Simulation summary

compound & symmetry & system & functional & remark & result \\
\hline
isolated Ni adatom on an unsupported InSe monolayer & - & - & HSE & the same atoms are lower as another defect; such sites, shapes and spins missed their lab check & Bader charge of Ni for the defect in charge state -1 0.38 e \\
zinc-blende gallium(III) antimonide & F-43m, No. 216 & Ni_i & r²SCAN+rVV10 & - & QTAIM charge of the Ni atom with the defect in the 0 charge state -0.13 e \\
2H-molybdenum(IV) sulfide & P6_3/mmc, No. 194 & Ni_Mo & r²SCAN+rVV10 & this charge state isn't settled & QTAIM charge of the Ni atom with the defect in the 0 charge state 0.58 e; QTAIM charge of the Ni atom with the defect in the -1 charge state 0.57 e; QTAIM charge of the Ni atom with the defect in the -2 charge state 0.57 e \\
(10-14)-oriented NiCl2 surface & - & top Ni atom (originally bonded to 5 Cl) carrying 2 SCH3 (the surface has 2 Cl fewer), 1.44 nm² cell & r²SCAN+rVV10 & - & Bader atomic charge of Ni 1.01 e; total net charge on the ligands (Bader) -0.65 e; Ni atom outward displacement 0.05 Å; length of the shortest bond between Ni and a surface atom 2.35 Å; CN of Ni to the surface (remaining bonds, excluding ligands) 3 \\
wurtzite beryllium monoxide & P6_3mc, No. 186 & Ni_Be & r²SCAN & - & QTAIM charge of the Ni atom with the defect in the +2 charge state 1.54 e; QTAIM charge of the Ni atom with the defect in the +1 charge state 1.50 e; QTAIM charge of the Ni atom with the defect in the 0 charge state 1.24 e; QTAIM charge of the Ni atom with the defect in the -1 charge state 0.68 e; QTAIM charge of the Ni atom with the defect in the -2 charge state 0.02 e \\